According to r²SCAN+rVV10, an unsupported (001) nanosheet comprising 2 cationic layers of orthorhombic Pca21-HfO₂ (polar c axis, 1 F⁻ adsorbed on the positive surface and 1 O replaced by F on the negative surface per 26 Å² cell, faces labeled by the as-cut polarization) (remark: not checked against measurements; the film left that phase as it relaxed, and what it became depends on the search) has an average metal–oxygen bond distance for O bonded to 4 cations at the negatively poled surface of 2.21 Å and a mean Bader charge on O atoms coordinated to 4 cations on the negatively poled surface of -1.34 e.

At the r²SCAN+rVV10 level, an unsupported (001) nanosheet comprising 3 cationic layers of orthorhombic Pca21-Hf₀.₅Zr₀.₅O₂ (polar axis [001], Hf planes alternating with Zr planes, adsorbed F⁻ (positive face) and F on O sites (negative face), each at a coverage of 1 per 26 Å²) (remark: not checked against measurements) shows an average metal–oxygen bond distance for O bonded to 4 cations at the positively poled surface of 2.20 Å and an average Bader charge of 4-fold coordinated O on the positive polar surface of -1.35 e.